DFT results

Crystal & Space group & Method & Remark & Energy of formation [eV/atom] \\
\hline
NbRuAl & Cmcm & PBEsol & - & -0.38 \\
monoclinic Cu2 S1 Te2 Ti1 & C2/m, no. 12 & r²SCAN+D3(BJ) & doubtful: it includes the strain energy of another functional's geometry & -0.63 \\
tetragonal As1 F1 La1 Rh1 & P4/nmm, no. 129 & r²SCAN & - & -2.24 \\
tetragonal Ni1 Ru1 W2 & P4/mmm, no. 123 & HSE06 & - & 0.05 \\
AuBO2 & Fmmm & MACE-MPA-0 (machine-learned potential) & - & -1.44 \\
hexagonal I1 La2 Zn2 & P$\bar{6}$m2, no. 187 & HSE06 & doubtful: it includes the strain energy of another functional's geometry & -0.78 \\
orthorhombic Mo1 Ni2 & Cmcm, no. 63 & SCAN & doubtful: it includes the strain energy of another functional's geometry & -0.04 \\
tetragonal In3 Os1 Sc2 & P4/mmm, no. 123 & rev-vdW-DF2 & - & -0.30 \\